- As2Se3 in the amorphous state, reaction As-As + HF → As-F + H-As of one molecule with one As-As bond, at one 2.57 Å bond picked for a low transition state, with the attacked As bonded to 2 Se and 1 As, and the leaving As to 2 Se and 1 As at angles of 93° and 104° to the bond, with the molecule beside it, before it reacts: r2SCAN+rVV10 (remark: a learned potential made the glass) Bader charge on the attacked As atom 0.38 e, partial charge (Bader) on the leaving As 0.35 e, Bader charge of the fluorine from the molecule -0.81 e, transferred-H Bader charge 0.72 e